{"compound": "cementite-type CCr₃", "system": "(010) face, 9.9 Å thin film", "method": "HSE12s", "average DOS within approximately ±0.2 eV of the Fermi level [states/eV per atom]": 0.538}